With PBEsol, we obtain for La4GeSi3 (Pmm2) (+1.5% biaxial strain in the (001) plane) a volume of 25.6 Å3/atom.